Calculated properties

Crystal & Space group & Theory & Magnetocrystalline anisotropy constant [MJ/m³] & MCA energy [meV per magnetic atom] \\
\hline
CoPd2S2 & Ibam & r2SCAN+SOC & 0.42 & 0.19 \\